First-principles data

[transition-state theory on rev-vdW-DF2//r2SCAN+rVV10] amorphous SiO2 with 4.1 OH per nm², reaction HexSH → C6H13S* + H* (by S-H scission, opening one of the surface's Si-O bonds; HexSH = hexanethiol), 1.45 nm² cell, gas at 10 Pa (remark: this method missed its lab check on sticking probabilities; a lower path may exist; one patch of a glass that a learned potential made; the product can fall back, so it assumes a further step that takes 1 s; the saddle covers only part of the step; the slab has a lower form; with estimated vibrations): log10 of the net turnover frequency in s⁻¹ at 150 °C, neglecting competing reactions = -13.9, log10 of the net turnover frequency in s⁻¹ at 250 °C, neglecting competing reactions = -14.0, log10 of the net turnover frequency in s⁻¹ at 350 °C, neglecting competing reactions = -14.1, log10 of the net turnover frequency in s⁻¹ at 450 °C, neglecting competing reactions = -14.1